First-principles data

Task: estimate the r2SCAN result for Ca3Pt4Sn4 in I-43m.
Answer: Ca 3d projected DOS at the Fermi level (states/eV per Ca atom) 0.45, Pt 5d projected DOS at the Fermi level (states/eV per Pt atom) 0.34, Sn 5s projected DOS at the Fermi level (states/eV per Sn atom) 0.029 and Sn 5p projected DOS at the Fermi level (states/eV per Sn atom) 0.53

Q: What does r2SCAN give for Y2Mn3Si5 in P4/mnc?
A: The Y 4d projected DOS at the Fermi level (states/eV per Y atom) is 0.40, the Mn 3d projected DOS at the Fermi level (states/eV per Mn atom) is 0.72 and the Si 3p projected DOS at the Fermi level (states/eV per Si atom) is 0.15.